r2SCAN meta-GGA predicts that a BaGe contact on 6H-SiC(000-1) has a γ_int of 1.85 J/m^2.
r²SCAN+rVV10 predicts that cubic AlP(110) on orthorhombic LaRhO3(100) has a separation work of 2.52 J/m^2, a shortest distance across the interface of 1.90 Å and an interface dipole barrier of 1.29 eV.
r²SCAN+rVV10 predicts that WO3(001) (monoclinic tungsten trioxide structure) with a Cu(001) overlayer has an interfacial spacing d of 1.55 Å.
r²SCAN+rVV10 gives hexagonal Er(0001) on InSe(0001) [P63/mmc] a shortest distance across the interface of 2.63 Å and an interface dipole barrier of -1.93 eV.